DFT results

* CuRh(SO$_{4}$)$_{2}$ (C2/m), (001) slab, terminated by a half layer of Cu over O: r2SCAN outward shift δz of outer Cu atoms with respect to mid-slab -0.45 Å
* Ca$_{4}$MgS$_{5}$ (Immm), (011) slab, terminated by a half layer of Mg over S: r2SCAN outward shift δz of outer Mg atoms with respect to mid-slab -0.44 Å
* Mo5SiB2 (I4/mcm), (001) surface, ending in half a plane of Si over 2 Mo: r2SCAN outward shift δz of outer Si atoms with respect to mid-slab -0.03 Å
* LaY$_{5}$S$_{6}$ (C2/m), (001) slab, terminated by a half layer of LaY$_{2}$ over 3 S: r2SCAN outward shift δz of outer La atoms with respect to mid-slab -0.02 Å, outward shift δz of outer Y atoms with respect to mid-slab -0.24 Å
* V2W2Mo3 (C2/m), (001) surface, ending in half a plane of Mo over V: r2SCAN outward shift δz of outer Mo atoms with respect to mid-slab -0.17 Å
* Mn$_{6}$N (C2/m), (010) slab, terminated by a half layer of Mn$_{2}$N over 2 Mn: r2SCAN outward shift δz of outer Mn atoms with respect to mid-slab -0.06 Å, outward shift δz of outer N atoms with respect to mid-slab -0.16 Å
* chalcopyrite cadmium tin arsenide (I$\bar{4}$2d), (001) slab, terminated by a half layer of As over CdSn: r2SCAN+rVV10 outward shift δz of outer As atoms with respect to mid-slab 0.09 Å
* Zr$_{2}$Ni$_{7}$ (C2/m), (110) slab, terminated by a half layer of Ni over Zr, Ni and Ni: r2SCAN outward shift δz of outer Ni atoms with respect to mid-slab -0.05 Å
* CaF2-type nickel disilicide, (111) slab, terminated by Si over Ni: r2SCAN outward shift δz of outer Si atoms with respect to mid-slab -0.11 Å
* BaMg$_{2}$Bi$_{2}$ (I4/mmm), (101) slab, terminated by a half layer of Ba over Mg: r2SCAN+rVV10 outward shift δz of outer Ba atoms with respect to mid-slab -0.59 Å
* Ba$_{2}$TiS$_{4}$ (Pnma), (100) slab, terminated by S (out of BaS) over Ba (out of BaS), Ba, 2 S, S, Ti, Ti, S, 2 S, Ba, BaS, BaS and Ba: r2SCAN+rVV10 outward shift δz of outer S atoms with respect to mid-slab -0.26 Å
* C$_{32}$H$_{28}$CaO$_{14}$PbS$_{4}$ (C2/m), (010) slab, terminated by 2 O (out of C$_{2}$O$_{2}$) over S (out of C$_{2}$S), 2 H, 2 C (out of C$_{2}$S), 2 C, 2 H, 2 C (out of C$_{2}$O$_{2}$) and 2 C: r2SCAN+rVV10 outward shift δz of outer O atoms with respect to mid-slab -0.02 Å
* MgPd$_{3}$Al$_{2}$ (P4/mmm), (100) slab, terminated by a half layer of MgAl$_{2}$ over 3 Pd: r2SCAN outward shift δz of outer Mg atoms with respect to mid-slab -0.17 Å, outward shift δz of outer Al atoms with respect to mid-slab -0.32 Å
* PtAu(SO$_{4}$)$_{2}$ (C2/m), (10$\bar{1}$) slab, terminated by O over 3 O: r2SCAN outward shift δz of outer O atoms with respect to mid-slab -0.04 Å
* BiMg$_{2}$VO$_{6}$ (Cmcm), (010) slab, terminated by 2 O over V: r2SCAN outward shift δz of outer O atoms with respect to mid-slab -0.36 Å
* alpha-AgF2 (Pbca), (100) surface, ending in half a plane of F over half a plane of Ag, F, half a plane of F and Ag: r2SCAN outward shift δz of outer F atoms with respect to mid-slab -2.52 Å
* Zr$_{4}$CoP (P4/mcc), (100) slab, terminated by a half layer of P over Zr: r2SCAN outward shift δz of outer P atoms with respect to mid-slab -0.31 Å
* ThCr2Si2-type BaRh$_{2}$As$_{2}$, (101) slab, terminated by As over Rh: r2SCAN outward shift δz of outer As atoms with respect to mid-slab 0.04 Å
* anti-Th3P4-type La$_{4}$Sb$_{3}$, (100) slab, terminated by a half layer of Sb over 2 La: r2SCAN+rVV10 outward shift δz of outer Sb atoms with respect to mid-slab -0.10 Å
* SmCoIn$_{5}$ (P4/mmm), (112) slab, terminated by 2 In over SmCoIn: r2SCAN outward shift δz of outer In atoms with respect to mid-slab 0.13 Å
* Ca$_{6}$GaN$_{5}$ (P6$_{3}$/mcm), (10$\bar{1}$1) slab, terminated by CaN over Ca: r2SCAN outward shift δz of outer N atoms with respect to mid-slab -0.36 Å, outward shift δz of outer Ca atoms with respect to mid-slab 0.02 Å
* SbO(SO$_{4}$) (P$\bar{1}$), (100) slab, terminated by O over S, O, 2 O and O: r2SCAN outward shift δz of outer O atoms with respect to mid-slab -0.17 Å
* Mg$_{3}$Nb$_{6}$O$_{11}$ (P$\bar{3}$m1), (0001) slab, terminated by a half layer of Mg over Mg and 3 O: r2SCAN outward shift δz of outer Mg atoms with respect to mid-slab -0.06 Å
* YbPdGa (Pnma), (001) slab, terminated by Ga over Pd: r2SCAN outward shift δz of outer Ga atoms with respect to mid-slab -0.14 Å